Calculations on a free-standing (10-10) film of 4 cation layers cut from hexagonal (P-3m1) La2O3 (indexed on a 3.9 × 3.9 × 6.1 Å cell, 2×1 cell, with 2 HF taken up on each face per 48 Å² cell) with r2SCAN+rVV10 (remark: not checked against measurements) yield a mean bond length of OH bound to 2 cations (at the surface) of 2.42 Å and a mean Bader charge of OH bound to 2 cations (at the surface) of -0.74 e. Calculations on Sb on Ge's site next to a vacancy of Ge in diamond-cubic Ge [Fd-3m] (in its lowest form at each charge) with HSE06 hybrid DFT yield a change in formation energy at a hydrostatic volume change of -1.5% (charge 0) of -74 meV, a change in formation energy at a hydrostatic volume change of +1.5% (charge 0) of 54 meV, a change in formation energy at -2% biaxial strain in the (001) plane in the most favourable orientation (charge 0) of -402 meV, a change in formation energy at +2% biaxial strain in the (001) plane in the most favourable orientation (charge 0) of -45 meV, a change in formation energy at -1% strain under uniaxial stress along [110] in the most favourable orientation (charge 0) of -151 meV and a change in formation energy at +1% strain under uniaxial stress along [110] in the most favourable orientation (charge 0) of -18 meV. With r2SCAN meta-GGA, we obtain for interstitial H in amorphous In-Sb-O with an In/Sb atomic ratio of 5/1 (q = -1, H–Sb = 1.78 Å, H–In = 2.11 Å, nearest O at 2.42 Å from H) (remark: a learned potential made the glass; this method's wavenumbers just missed their lab check) a highest harmonic wavenumber of H of 1629 cm-1 and a Bader charge of H of -0.42 e. With transition-state theory on RPBE//r2SCAN+rVV10, we obtain for the reaction NH3(g) + C2H5* → NH2* + C2H6(g) (exchange with a surface group; the molecule's H atom bonds to the surface group's C atom, and the rest of the molecule stays on the surface) at a surface Ga atom on otherwise clean GaN(11-20) surface (adjacent N-H group, surface supercell of 1.14 nm²) (remark: not checked against measurements; the barrier may be largely the molecule's release from another site) a log10 of the rate of crossing the barrier in s⁻¹ (from the gas at 1 Torr, per free site, 700 °C) of -1.3, a log10 of the rate of crossing the barrier in s⁻¹ (from the gas at 1 Torr, per free site, 900 °C) of -0.6, a log10 of the rate of crossing the barrier in s⁻¹ (from the gas at 1 Torr, per free site, 1100 °C) of -0.1 and a log10 of the rate constant of crossing the barrier in s⁻¹ (from the adsorbed state, 700 °C) of 3.9. Calculations on GaMe3 adsorbed on bare rutile GeO2(110) (coverage 0.93 per nm², reacted: split into GaC2H6 (on O) and CH3 (on Ge), 1 Ga-C bond opened) with ωB97M-V//r2SCAN+rVV10 (remark: not checked against measurements; depends on the slab's thickness; other products may be lower) yield a reactive adsorption energy from the gas (negative if exothermic) of -2.84 eV. With r2SCAN-D4/SMD//B3LYP-D4, we obtain for hydrolytic Si–N scission mediated by aqueous NH$_{3}$ in a Si(NH$_{2}$)(OH)$_{2}$-NHSiH$_{3}$ cluster representing silicon nitride (plus 3 explicit H2O, etchant conc. 1 M, proceeding associatively) (remark: this method missed its lab check; ωB97M-V's Si-N barriers are far below those from measured etch rates) a Gibbs energy barrier at 25 °C (largest rise from the reactants or any minimum reached first) of 41.1 kJ/mol and a log10 of the Eyring rate per bond in s⁻¹ (25 °C, 1 mol/L of etchant) of 5.6. With PBEsol ΔSCF on r2SCAN+rVV10 geometries, we obtain for an O atom (in CHO2; bonded to C, and to Ti of the surface; one of 2 alike) of reacted HCOOH (split into CHO2 (on Ti) and H (on O)) on bare rutile TiO2(110) (coverage 0.87 per nm²) (remark: not checked against measurements; other products may be lower) a core-level O 1s binding-energy shift (relative to O bonded to C in gaseous HCOOH) of -0.91 eV. Calculations on the C$_{O}$–Nb$_{Zr}$ pair in monoclinic zirconia (charge -2, spin 1/2, on the O site with 4 Zr at a mean 2.21 Å, about C1 symmetry, nucleus: Nb with 1 C at 2.02 Å and 6 O at 2.10 to 2.33 Å, part of the defect and with the most spin) with PBEsol on HSE06 geometries (remark: transition-metal guests' couplings missed their lab check; the orbital term is left out, and may be large) yield an axial ⁹³Nb hyperfine coupling b (A∥ = a + 2b) of -69.2 MHz.